TiCdInCl6 [P312], neutral indium self-interstitial, 27-atom cell; DFT-r2SCAN; maximum change in position of a host atom: 0.676 Å
SnRuLa [C2/m], neutral ruthenium self-interstitial, 36-atom cell; DFT-r2SCAN; maximum change in position of a host atom: 0.376 Å
Zr4PN2 [Cmcm], neutral interstitial boron atom, 28-atom cell; DFT-r2SCAN; maximum change in position of a host atom: 0.562 Å
Pd12VY3 [P4/mmm], neutral interstitial boron atom, 32-atom cell; DFT-r2SCAN; maximum change in position of a host atom: 0.107 Å
Rh2Cu5 [P-1], neutral H interstitial, 28-atom cell; DFT-r2SCAN; maximum change in position of a host atom: 0.057 Å
BiSn2In9 [P4/mmm], neutral indium-on-tin antisite, 24-atom cell; DFT-r2SCAN (remark: doubtful: the cells may differ in a second way, such as a distortion that only some of them made, so their differences needn't come from the stated change); maximum change in position of a host atom: 0.425 Å
AlMoSr4O8 [Cmmm], neutral aluminum self-interstitial, 28-atom cell; DFT-r2SCAN; maximum change in position of a host atom: 0.532 Å
Pt6Ba2BSb [R-3m], neutral barium self-interstitial, 30-atom cell; DFT-r2SCAN; maximum change in position of a host atom: 1.094 Å
CoAuO2 [P63/mmc], neutral interstitial hydrogen atom, 32-atom cell; DFT-r2SCAN; maximum change in position of a host atom: 0.085 Å
Ba4SeTe3 [Cmmm], neutral interstitial hydrogen atom, 32-atom cell; DFT-r2SCAN; maximum change in position of a host atom: 0.095 Å
Sn2V4Nb3 [P-3m1], neutral missing vanadium atom (next to 1 V), 36-atom cell; DFT-r2SCAN (remark: doubtful: the cells may be in different spin or electronic states, so their differences needn't come from the stated change); maximum change in position of a host atom: 0.181 Å
PdLiH [P4/mmm], neutral interstitial oxygen atom, 48-atom cell; DFT-r2SCAN; maximum change in position of a host atom: 0.293 Å
Pt4Ti3Si4 [C2/m], neutral platinum self-interstitial, 33-atom cell; DFT-r2SCAN; maximum change in position of a host atom: 0.858 Å
Pt2Sc2Mg [P4/mbm], neutral platinum self-interstitial, 30-atom cell; DFT-r2SCAN; maximum change in position of a host atom: 1.370 Å
AgLiCl2 [P-4m2], neutral silver self-interstitial, 32-atom cell; DFT-HSE06; maximum change in position of a host atom: 2.402 Å
ZnLaAsN [P63mc], neutral missing nitrogen atom, 32-atom cell; DFT-r2SCAN; maximum change in position of a host atom: 0.595 Å
AuKC2 [P4/mmm], neutral gold self-interstitial, 32-atom cell; DFT-PBEsol; maximum change in position of a host atom: 1.075 Å
BaTiO3 [C2/m], neutral H interstitial, 30-atom cell; DFT-r2SCAN; maximum change in position of a host atom: 0.927 Å
AlGa5As2Sb4 [Pmm2], neutral interstitial copper atom, 24-atom cell; DFT-r2SCAN; maximum change in position of a host atom: 0.075 Å
VSrP2O8 [C2/m], neutral missing oxygen atom (site 3 of 3), 48-atom cell; DFT-PBEsol; maximum change in position of a host atom: 0.694 Å
Ga2ZnLa2 [C2/m], neutral missing gallium atom (9-fold site), 30-atom cell; DFT-r2SCAN; maximum change in position of a host atom: 0.157 Å
Ga3PtY4 [P1], neutral missing gallium atom (site 1 of 3), 32-atom cell; DFT-r2SCAN; maximum change in position of a host atom: 0.116 Å
Y8GaAl2 [P-1], neutral Ga interstitial, 33-atom cell; DFT-r2SCAN; maximum change in position of a host atom: 0.786 Å
Nb12Al3Sn [Pmmm], neutral Al-on-Nb antisite (site 2 of 5), 32-atom cell; DFT-r2SCAN; maximum change in position of a host atom: 0.094 Å
PdTe4 [P-1], neutral interstitial hydrogen atom, 30-atom cell; rVV10; maximum change in position of a host atom: 0.272 Å
HfTiSi4 [Pmma], neutral H interstitial, 48-atom cell; DFT-r2SCAN; maximum change in position of a host atom: 0.136 Å
La2Au4Ga3Sb [P-4m2], neutral Ga interstitial, 30-atom cell; DFT-r2SCAN; maximum change in position of a host atom: 1.151 Å
ZnCd3STe3 [R3m], neutral tellurium self-interstitial, 32-atom cell; DFT-HSE06; maximum change in position of a host atom: 1.224 Å
Bi3ScSb2Te9 [P3m1], neutral interstitial copper atom, 45-atom cell; r²SCAN+D3(BJ); maximum change in position of a host atom: 0.089 Å
AuSnSb [P3m1], neutral Sb interstitial, 27-atom cell; DFT-r2SCAN; maximum change in position of a host atom: 2.170 Å
Al7InPAs7 [Cm], neutral interstitial hydrogen atom, 32-atom cell; DFT-r2SCAN; maximum change in position of a host atom: 0.738 Å
La3Pd [Cmcm], neutral Pd-on-La antisite (15-fold site), 24-atom cell; DFT-r2SCAN; maximum change in position of a host atom: 0.809 Å